| formula | space group | functional | remark | volume [Å^3/atom] |
|---|---|---|---|---|
| SrRuFeB2 | I-4m2 | HISS | - | 15.9 |
| Au₄Ti | No. 139 | r2SCAN | doubtful: it relaxed to a cell whose proportions differ from the given one's by over 8% | 18.5 |